First-principles data

Ti3VC2N2 (C2/m) / r2SCAN / unit cell dimension a: 9.951 angstrom / lattice parameter b: 3.004 angstrom / c lattice constant: 5.187 angstrom / mass per unit volume: 5.371 g/cc / average nearest-neighbor distance: 2.095 angstrom / angle β between the conventional lattice vectors a and c: 100.5 degrees
vacancy-ordered double perovskite Rb2HfCl6, neutral H interstitial, 36-atom cell, from the pure elements / HSE06 (remark: doubtful: it includes the strain energy of another functional's geometry) / defect formation energy: 3.1 eV